Computed values

At the hybrid DFT (HSE06) level, Hf-site Ce (CeHf) in baddeleyite-type hafnium oxide (remark: less sure for a partly filled d or f shell; the host's gap may be too narrow; not checked against measurements) shows a charge-state transition level (-/0) referenced to the VBM of 3.61 eV and a charge-state transition level (-/0) under the CBM of 2.07 eV.